With rev-vdW-DF2, we obtain for atomic H adsorbed on Al-terminated γ-TiAl(110) precovered with 4.4 Al(CH3) per nm² (in-plane cell area 1.37 nm²) a change in work function due to adsorption of -0.01 eV and a highest harmonic wavenumber of the adsorbate of 1344 cm^-1.

Calculations on Ti(0001) with adsorbed CO2 and no other surface species or termination layer (molecular adsorption, coverage 0.84 nm⁻²) with r²SCAN+rVV10 (remark: the slab's magnetism is unchecked; the slab's magnetism is probably much exaggerated) yield an adsorbate-induced work function change of 0.04 eV and an absolute Hirshfeld spin moment of the adsorbate of 0.03 μB.